## a-SiO2 with a surface OH coverage of 4.1 per nm², Mo(CO)6 adsorbed on a full inhibitor layer of trimethoxy(phenyl)silane (bound by SiPh(OMe)3 + H* → SiC8H11O2* + CH4O; 2.1 per nm²), 1.45 nm² supercell, gas pressure 10 Pa
transition-state theory on ωB97M-V//r2SCAN+rVV10 results
remark: not checked against measurements; one patch of a glass that a learned potential made; the slab has a lower form; with estimated vibrations
log10 of the equilibrium fractional coverage by the intact molecule at 250 °C, ignoring reactions: -7.0

## clean ruthenium (0001) surface, bis(2,4-dimethylpentadienyl)ruthenium adsorbed on a full inhibitor layer of (dimethylamino)trimethylsilane (bound by SiMe3(NMe2) → SiC5H14N* + ½ H2; 1.9 per nm²), less one molecule per cell,, 1.57 nm² supercell, gas pressure 10 Pa
transition-state theory on rev-vdW-DF2//r2SCAN+rVV10 results
remark: not checked against measurements; the inhibitors move aside, over an unknown barrier; with estimated vibrations
log10 of the equilibrium fractional coverage by the intact molecule at 250 °C, ignoring reactions: 0.0

## clean TiN(100), p-toluidine adsorbed, 1.16 nm² supercell, gas pressure 10 Pa
transition-state theory on rev-vdW-DF2//r2SCAN+rVV10 results
remark: not checked against measurements
log10 of the equilibrium fractional coverage by the intact molecule at 250 °C, ignoring reactions: -2.4

## bare W(110), MoOF4 adsorbed on a full inhibitor layer of bis(dimethylamino)dimethylsilane (bound by SiMe2(NMe2)2 → SiC4H12N* + C2H6N*; 1.3 per nm²), 1.48 nm² cell, gas at 10 Pa
transition-state theory on r2SCAN+rVV10 results
remark: not checked against measurements; with estimated vibrations
log10 of the equilibrium fractional coverage by the intact molecule at 400 °C, ignoring reactions: -1.4

## clean copper (111) surface, (cyclopentadienyl)tris(dimethylamido)hafnium adsorbed on a full inhibitor layer of ethanethiol (bound by EtSH → C2H5S* + ½ H2; 6.1 per nm²), 1.48 nm² supercell, gas pressure 10 Pa
transition-state theory on rev-vdW-DF2//r2SCAN+rVV10 results
remark: not checked against measurements; with estimated vibrations
log10 of the equilibrium fractional coverage by the intact molecule at 250 °C, ignoring reactions: -11.7

## a-Si3N4 with an areal density of 4.3 per nm² for NH2 and 4.3 per nm² for NH, MoO2Cl2 adsorbed on a full inhibitor layer of CF3COOH (bound by CF3COOH + NH2* → C2O2F3* + NH3; 3.4 per nm²), less one molecule per cell,, 1.16 nm² supercell, gas pressure 10 Pa
transition-state theory on r2SCAN+rVV10 results
remark: not checked against measurements; one patch of a glass that a learned potential made; the slab has a lower form; with estimated vibrations
log10 of the equilibrium fractional coverage by the intact molecule at 400 °C, ignoring reactions: -6.4

## amorphous Al2O3 with 7.2 OH per nm², 1,3-dimethylimidazol-2-ylidene adsorbed, 1.11 nm² cell, gas at 10 Pa
transition-state theory on optB88-vdW//r2SCAN+rVV10 results
remark: not checked against measurements; one patch of a glass that a learned potential made; the slab has a lower form
log10 of the equilibrium fractional coverage by the intact molecule at 250 °C, ignoring reactions: 0.0